compound, system, theory, remark, ¹⁷O quadrupolar coupling constant C_Q [MHz], quadrupolar asymmetry
amorphous InGaZnO4, "O atom (bonded to 1 In and 2 Ga; 3.55 Å from the defect) at interstitial H (charge -1; as H on metal; nearest metals Zn at 1.6 Å, Zn at 1.7 Å, Ga at 2.5 Å, Ga at 2.8 Å and In at 3.5 Å)", DFT-r2SCAN, such values missed their lab check; a learned potential made the glass; usually not the lowest form at this charge; includes a lasting rearrangement of the glass, 5.41, 0.27